{"formula": "bond scission of adsorbed NHNH that gives NHN* and H* on copper (111)", "xc": "harmonic transition-state theory on RPBE//rev-vdW-DF2", "log10 k_fwd (s⁻¹) at 200 °C": 2.7, "log10 k_fwd (s⁻¹) at 300 °C": 4.6, "log10 k_fwd (s⁻¹) at 400 °C": 5.9, "log10 of the reverse rate constant in s⁻¹ at 300 °C, per site at unit coverages": 4.4, "log10 of the reactive sticking coefficient at 300 °C": -11.8}
{"formula": "reactant complex of the gas-phase abstraction Rh(acac)3 + OH → Rh(CH3C(O)CHC(CH2)O)(acac)2 + H2O", "case": "doublet; acac: acetylacetonate", "xc": "ωB97M-V//ωB97X-D3(BJ)", "remark": "not checked against measurements", "enthalpy minus the summed enthalpies of the isolated reactants, all at 298 K [kJ mol⁻¹]": -40.4}